First-principles data

Task: estimate the GGA-PBE result for Au₂PtBa (space group Cmcm) (wavelength: 633, thickness: 10).
Answer: solar-weighted absorptance of a planar surface 47 %, luminous transmittance in daylight (10 nm film) 35 %, photon-energy span of the hyperbolic band 0.00 eV and absolute reflectance anisotropy between polarizations at 633 nm 13 points

Q: What does r2SCAN+rVV10 give for Hg3Ge (space group R-3m)?
A: The solar-weighted absorptance of a planar surface is 25 %, the −Re(ε)/Im(ε) at a wavelength of 633 nm is 0.76 and the reflectance at 633 nm is 75 %.

Q: What does r²SCAN give for CaGaGe (space group P63/mmc)?
A: The solar-weighted absorptance of a planar surface is 50 %, the −Re(ε)/Im(ε) at a wavelength of 800 nm is 0.00, the reflectance at 800 nm is 54 %, the luminous transmittance in daylight (10 nm film) is 22 % and the absolute reflectance anisotropy between polarizations at 800 nm is 17 points.

Task: estimate the r²SCAN result for GaBaGe (space group P-6m2).
Answer: solar-weighted absorptance of a planar surface 57 %, −Re(ε)/Im(ε) at a wavelength of 250 nm 0.08, reflectance at 250 nm 43 % and luminous transmittance in daylight (10 nm film) 29 %

Task: estimate the r²SCAN result for ZnPdZr₄ (space group I422).
Answer: solar-weighted absorptance of a planar surface 35 %, −Re(ε)/Im(ε) at a wavelength of 633 nm 0.44, reflectance at 633 nm 62 % and luminous transmittance in daylight (10 nm film) 25 %

Task: estimate the r²SCAN result for LiSn (space group P4/mmm).
Answer: solar-weighted absorptance of a planar surface 17 %, −Re(ε)/Im(ε) at a wavelength of 800 nm 1.40, reflectance at 800 nm 87 %, luminous transmittance in daylight (10 nm film) 37 %, absolute reflectance anisotropy between polarizations at 800 nm 10 points and ratio of the second-largest to the largest principal plasma energy 1

Task: estimate the r²SCAN result for ZnPt₂Zr (space group Fm-3m).
Answer: solar-weighted absorptance of a planar surface 35 %, −Re(ε)/Im(ε) at a wavelength of 633 nm 0.76, reflectance at 633 nm 55 %, luminous transmittance in daylight (10 nm film) 53 %, absolute reflectance anisotropy between polarizations at 633 nm 0 points and ratio of the second-largest to the largest principal plasma energy 1

Task: estimate the r²SCAN result for CaNiSi2 (space group Cmcm).
Answer: solar-weighted absorptance of a planar surface 45 %, −Re(ε)/Im(ε) at a wavelength of 633 nm 0.06 and reflectance at 633 nm 44 %

Task: estimate the r2SCAN+rVV10 result for PtZnSn (space group R-3m).
Answer: solar-weighted absorptance of a planar surface 25 % and ratio of the second-largest to the largest principal plasma energy 1

Task: estimate the r²SCAN result for Tl5O2 (space group R3m).
Answer: solar-weighted absorptance of a planar surface 58 %, −Re(ε)/Im(ε) at a wavelength of 633 nm 0.00, reflectance at 633 nm 33 % and luminous transmittance in daylight (10 nm film) 45 %

Q: What does r²SCAN give for AlInCa (space group Pnma)?
A: The solar-weighted absorptance of a planar surface is 42 %, the −Re(ε)/Im(ε) at a wavelength of 350 nm is 0.80, the reflectance at 350 nm is 65 %, the luminous transmittance in daylight (10 nm film) is 15 %, the absolute reflectance anisotropy between polarizations at 350 nm is 7 points and the ratio of the second-largest to the largest principal plasma energy is 0.91.

Q: What does r²SCAN give for CaTl2Sn (space group P4/mmm)?
A: The solar-weighted absorptance of a planar surface is 19 %, the −Re(ε)/Im(ε) at a wavelength of 532 nm is 1.48, the reflectance at 532 nm is 77 %, the luminous transmittance in daylight (10 nm film) is 25 % and the absolute reflectance anisotropy between polarizations at 532 nm is 6 points.

Q: What does r²SCAN give for CaGaSi (space group P-6m2)?
A: The solar-weighted absorptance of a planar surface is 54 %, the −Re(ε)/Im(ε) at a wavelength of 250 nm is 0.55, the reflectance at 250 nm is 54 % and the luminous transmittance in daylight (10 nm film) is 43 %.

Task: estimate the r²SCAN result for Ni₇Ca₃B₂ (space group R-3m).
Answer: solar-weighted absorptance of a planar surface 40 %, −Re(ε)/Im(ε) at a wavelength of 633 nm 0.39, reflectance at 633 nm 58 %, luminous transmittance in daylight (10 nm film) 32 % and absolute reflectance anisotropy between polarizations at 633 nm 4 points

Q: What does r²SCAN give for Al₂MgGe₃ (space group P2/m)?
A: The solar-weighted absorptance of a planar surface is 14 %, the −Re(ε)/Im(ε) at a wavelength of 300 nm is 2.72, the reflectance at 300 nm is 85 %, the luminous transmittance in daylight (10 nm film) is 12 % and the absolute reflectance anisotropy between polarizations at 300 nm is 4 points.

Q: What does r2SCAN+rVV10 give for Zr₂MgTe (space group Fm-3m)?
A: The solar-weighted absorptance of a planar surface is 25 %, the −Re(ε)/Im(ε) at a wavelength of 633 nm is 1.18, the reflectance at 633 nm is 75 %, the luminous transmittance in daylight (10 nm film) is 27 % and the absolute reflectance anisotropy between polarizations at 633 nm is 0 points.

Task: estimate the r²SCAN result for CuYSi (space group P6₃/mmc).
Answer: solar-weighted absorptance of a planar surface 46 %, −Re(ε)/Im(ε) at a wavelength of 633 nm 0.63, reflectance at 633 nm 61 %, absolute reflectance anisotropy between polarizations at 633 nm 14 points and ratio of the second-largest to the largest principal plasma energy 1

Task: estimate the r²SCAN result for Pt₃Hg₂AgSe₆ (space group P-3m1).
Answer: solar-weighted absorptance of a planar surface 53 % and luminous transmittance in daylight (200 nm film) 0.0 %

Q: What does r²SCAN give for ScGa3Al2 (space group P-3m1)?
A: The solar-weighted absorptance of a planar surface is 23 %, the −Re(ε)/Im(ε) at a wavelength of 633 nm is 0.65, the reflectance at 633 nm is 76 %, the luminous transmittance in daylight (10 nm film) is 10 %, the absolute reflectance anisotropy between polarizations at 633 nm is 1 points and the ratio of the second-largest to the largest principal plasma energy is 1.

Q: What does r²SCAN give for PdGa (space group P213)?
A: The solar-weighted absorptance of a planar surface is 42 %, the −Re(ε)/Im(ε) at a wavelength of 633 nm is 0.00, the reflectance at 633 nm is 56 %, the luminous transmittance in daylight (10 nm film) is 17 %, the absolute reflectance anisotropy between polarizations at 633 nm is 0 points and the ⟨ε2^inter⟩ (λ = 800–2500 nm) is 29.5.

Task: estimate the r²SCAN result for Al₂CoZr₆ (space group P-62m).
Answer: solar-weighted absorptance of a planar surface 42 %, −Re(ε)/Im(ε) at a wavelength of 532 nm 0.00, reflectance at 532 nm 50 % and luminous transmittance in daylight (10 nm film) 23 %

Q: What does r²SCAN give for In₄Li₃Ge₄ (space group P-43m)?
A: The solar-weighted absorptance of a planar surface is 59 %, the −Re(ε)/Im(ε) at a wavelength of 300 nm is 0.42, the reflectance at 300 nm is 60 %, the luminous transmittance in daylight (10 nm film) is 35 % and the absolute reflectance anisotropy between polarizations at 300 nm is 0 points.

Q: What does r2SCAN+rVV10 give for cubic PdSe₂?
A: The solar-weighted absorptance of a planar surface is 46 %, the −Re(ε)/Im(ε) at a wavelength of 633 nm is 0.00, the reflectance at 633 nm is 41 %, the luminous transmittance in daylight (10 nm film) is 36 %, the absolute reflectance anisotropy between polarizations at 633 nm is 0 points and the ⟨ε2^inter⟩ (λ = 800–2500 nm) is 31.3.

Q: What does r2SCAN+rVV10 give for Y₂C electride (space group R-3m)?
A: The solar-weighted absorptance of a planar surface is 62 %, the −Re(ε)/Im(ε) at a wavelength of 633 nm is 0.00, the reflectance at 633 nm is 39 %, the luminous transmittance in daylight (10 nm film) is 46 % and the absolute reflectance anisotropy between polarizations at 633 nm is 6 points.